Crystal & Symmetry & System & Functional & Result & measured \\
\hline
2H-tantalum(IV) selenide & - & - & r2SCAN+D4 & D$_{calc}$ 8.29 g cm⁻³; formation energy with respect to competing phases -72 meV/atom; electronic density of states at the Fermi level N(E$_{F}$) 0.44 per eV per atom & density = 8.66 g/cm³ (2H) \\
RuPd16Si15 & Cm & - & DFT (r2SCAN) & D$_{calc}$ 7.86 g cm⁻³; formation energy with respect to competing phases 114 meV/atom; energy of cohesion 4.89 eV/atom; electronic density of states at the Fermi level N(E$_{F}$) 0.29 per eV per atom & - \\
zeta-Cu$_{10}$Sn$_{3}$ & P6$_{3}$/m & - & r2SCAN+rVV10 & D$_{calc}$ 9.26 g cm⁻³; formation energy with respect to competing phases 20 meV/atom; energy of cohesion 3.97 eV/atom; electronic density of states at the Fermi level N(E$_{F}$) 0.22 per eV per atom & Cu10Sn3 (ζ-bronze, P63): density = 8.95 g/cm³ (directly measured density) \\
monoclinic Ca$_{2}$YSbO$_{6}$ & P2$_{1}$/c & - & DFT (r2SCAN) & D$_{calc}$ 4.91 g cm⁻³; formation energy with respect to competing phases -31 meV/atom; energy of cohesion 5.73 eV/atom & - \\
rhombohedral V$_{2}$CN & R-3m & - & DFT (r2SCAN) & D$_{calc}$ 6.00 g cm⁻³; energy of cohesion 6.30 eV/atom; electronic density of states at the Fermi level N(E$_{F}$) 0.441 per eV per atom & - \\
tetragonal Mn-Ga-Sn compound Mn$_{5}$Ga$_{2}$Sn & I4/mmm & - & DFT (r2SCAN) & D$_{calc}$ 7.27 g cm⁻³; formation energy with respect to competing phases 9 meV/atom; energy of cohesion 3.27 eV/atom; electronic density of states at the Fermi level N(E$_{F}$) 0.54 per eV per atom & - \\
rhombohedral gold bismuth antimonide (Au$_{2}$BiSb$_{3}$) & R-3 & - & DFT (r2SCAN) & D$_{calc}$ 10.25 g cm⁻³; formation energy with respect to competing phases 9 meV/atom; energy of cohesion 2.83 eV/atom; electronic density of states at the Fermi level N(E$_{F}$) 0.41 per eV per atom & - \\
Sr2ZnWO6 & P21/c & - & r2SCAN+rVV10 & D$_{calc}$ 6.99 g cm⁻³; formation energy with respect to competing phases -19 meV/atom; energy of cohesion 5.88 eV/atom & - \\
cubic silver hafnium telluride (Ag$_{3}$HfTe$_{4}$) & P-43m & - & DFT (r2SCAN) & D$_{calc}$ 6.29 g cm⁻³; formation energy with respect to competing phases 58 meV/atom; energy of cohesion 3.38 eV/atom; electronic density of states at the Fermi level N(E$_{F}$) 1.08 per eV per atom & - \\
Ag7Cd16Ga9S32 & Cm & no spin & r2SCANh & D$_{calc}$ 4.64 g cm⁻³ & - \\
orthorhombic strontium thioindate & Imma & - & DFT (r2SCAN) & D$_{calc}$ 4.12 g cm⁻³; formation energy with respect to competing phases 142 meV/atom; energy of cohesion 3.77 eV/atom & - \\
rhombohedral gallium telluride (Ga$_{7}$Te$_{10}$) & R32 & - & DFT (r2SCAN) & D$_{calc}$ 5.28 g cm⁻³; formation energy with respect to competing phases -3 meV/atom; energy of cohesion 2.92 eV/atom & - \\
tetragonal Hf-Au compound HfAu & P4/nmm & - & DFT (r2SCAN) & D$_{calc}$ 16.17 g cm⁻³; energy of cohesion 5.48 eV/atom; electronic density of states at the Fermi level N(E$_{F}$) 0.467 per eV per atom & - \\
rock-salt tantalum(IV) carbide & Fm-3m & - & DFT (r2SCAN) & D$_{calc}$ 14.43 g cm⁻³; formation energy with respect to competing phases -29 meV/atom; energy of cohesion 8.43 eV/atom; electronic density of states at the Fermi level N(E$_{F}$) 0.30 per eV per atom & density = 14800 kg/m³ (rock salt), cohesive energy = 1635 kJ/mol (B1) \\
rhombohedral lanthanum ruthenium chloride (La$_{4}$Ru$_{2}$Cl) & R-3m & - & r2SCAN+rVV10 & D$_{calc}$ 6.44 g cm⁻³; formation energy with respect to competing phases 41 meV/atom; energy of cohesion 5.27 eV/atom; electronic density of states at the Fermi level N(E$_{F}$) 0.37 per eV per atom & - \\
tetragonal lutetium orthoarsenate & I4$_{1}$/amd & - & DFT (r2SCAN) & D$_{calc}$ 6.91 g cm⁻³; formation energy with respect to competing phases -207 meV/atom; energy of cohesion 5.67 eV/atom & - \\
rhombohedral magnesium indium tantalum oxide (Mg$_{2}$InTaO$_{6}$) & R3 & - & r2SCAN+rVV10 & D$_{calc}$ 6.58 g cm⁻³; formation energy with respect to competing phases 19 meV/atom; energy of cohesion 5.99 eV/atom & - \\
B19 Mg$_{0.5}$Cd$_{0.5}$ & - & - & DFT (r2SCAN) & D$_{calc}$ 5.44 g cm⁻³; formation energy with respect to competing phases -19 meV/atom; energy of cohesion 1.50 eV/atom; electronic density of states at the Fermi level N(E$_{F}$) 0.27 per eV per atom & - \\
CdNbOF5·4H2O & P21 & - & r2SCAN+U+rVV10 & D$_{calc}$ 3.15 g cm⁻³; formation energy with respect to competing phases -2 meV/atom & - \\
monoclinic Cu(C$_{5}$H$_{3}$O$_{2}$N$_{2}$)(N$_{3}$) & C2/c & - & r2SCAN+rVV10 & D$_{calc}$ 2.17 g cm⁻³; formation energy with respect to competing phases 315 meV/atom; energy of cohesion 5.05 eV/atom & - \\
rhombohedral AuSiP & R3m & - & DFT (r2SCAN) & D$_{calc}$ 6.98 g cm⁻³; formation energy with respect to competing phases -115 meV/atom; energy of cohesion 4.06 eV/atom & - \\
orthorhombic copper metagermanate & Pmma & - & r2SCAN+U+rVV10 & D$_{calc}$ 5.26 g cm⁻³; formation energy with respect to competing phases 43 meV/atom & density = 5.11 g/cm³ \\
tellurantimony (diantimony tritelluride) & - & NSP calculation & r2SCAN+rVV10 & D$_{calc}$ 6.33 g cm⁻³; energy of cohesion 2.75 eV/atom & Sb2Te3 (R-3m): density = 6.5 g/cm³ (300 K), cohesive energy = 2.53 eV per atom (heats of formation) \\
orthorhombic Al$_{2}$Se$_{2}$S & Imm2 & - & DFT (r2SCAN) & D$_{calc}$ 3.32 g cm⁻³; formation energy with respect to competing phases 9 meV/atom; energy of cohesion 4.12 eV/atom & - \\
orthorhombic sodium nickel chromium fluoride (Na$_{2}$NiCrF$_{7}$) & Imma & - & r2SCAN+U & D$_{calc}$ 3.55 g cm⁻³; formation energy with respect to competing phases 2 meV/atom & - \\
monoclinic strontium lead magnesium oxide (Sr$_{3}$Pb$_{2}$MgO$_{8}$) & Pm & - & DFT (r2SCAN) & D$_{calc}$ 6.59 g cm⁻³; formation energy with respect to competing phases 79 meV/atom; energy of cohesion 4.69 eV/atom & - \\
trigonal Al$_{15}$Ge$_{16}$WO$_{48}$ & P312 & - & DFT (r2SCAN) & D$_{calc}$ 4.43 g cm⁻³; formation energy with respect to competing phases 62 meV/atom; energy of cohesion 5.64 eV/atom & - \\
TlMo3Te3 & P63/m & - & DFT (PBEsol) & D$_{calc}$ 8.29 g cm⁻³ & - \\
ScAsO3 & R3m & - & DFT (r2SCAN) & D$_{calc}$ 3.84 g cm⁻³; formation energy with respect to competing phases 29 meV/atom; energy of cohesion 5.62 eV/atom & - \\
monoclinic calcium tin bromide (CaSnBr$_{4}$) & C2/m & - & rev-vdW-DF2 & D$_{calc}$ 3.99 g cm⁻³; formation energy with respect to competing phases 10 meV/atom & - \\
CuSiAsTe & R3m & no spin & HSE06+D3 & D$_{calc}$ 5.46 g cm⁻³ & - \\
orthorhombic calcium cobalt carbide (CaCoC$_{2}$) & Amm2 & - & DFT (r2SCAN) & D$_{calc}$ 4.06 g cm⁻³; formation energy with respect to competing phases 57 meV/atom; energy of cohesion 5.63 eV/atom; electronic density of states at the Fermi level N(E$_{F}$) 0.12 per eV per atom & - \\